Simulation summary

HSE06 (relaxed in HSE06) predicts that oxygen vacancy point defect in non-crystalline InGaZnO₄ (number of atoms: 168, sample index: 4, Fermi level: CBM, reference: ½O₂) (remark: a learned potential made the glass; not checked against measurements) has an E_f + E_m (lowest formation energy, long-range migration barrier), q = +2 of 3.85 eV.